DFT results

According to r²SCAN+U, FeF3 (P6/mmm) has a mean spins with what they induce (Fe) of 5 μB.
At the r²SCAN level, PdIrTeO6 (P-31c) shows a mean spins with what they induce (Pd) of 1.47 μB and a mean spins with what they induce (Ir) of 0.47 μB.
At the r²SCAN+rVV10 level, C14H8Mn2N2O10 (P21/c) shows a mean spins with what they induce (Mn) of 5 μB.
According to r²SCAN+U, cubic Hg2Mn2SF6 (Fd-3m, #227) has a mean spins with what they induce (Mn) of 5 μB.
At the r²SCAN+U level, melanothallite (Cu2OCl2) shows a mean spins with what they induce (Cu) of 1 μB.
At the r²SCAN level, SrRuO3 (R-3c) shows a mean spins with what they induce (Ru) of 1.99 μB.
According to r²SCAN+U, Ra3MnTa2O9 (P-3m1) has a mean spins with what they induce (Mn) of 5 μB.
According to r²SCAN, orthorhombic MnAsS (Pmn21, #31) has a mean spins with what they induce (Mn) of 3.8 μB.